First-principles data

TlKSiTe<sub>2</sub>Se [C2/m, #12]
functional: r2SCAN+rVV10
Te 5s orbital occupancy per atom: 1.8
band center ε_5s − E<sub>VBM</sub> of occupied Te states: -10.41 eV
Te 5p orbital occupancy per atom: 4.4
band center ε_5p − E<sub>VBM</sub> of occupied Te states: -1.87 eV
Se 4p orbital occupancy per atom: 4.6
band center ε_4p − E<sub>VBM</sub> of occupied Se states: -2.02 eV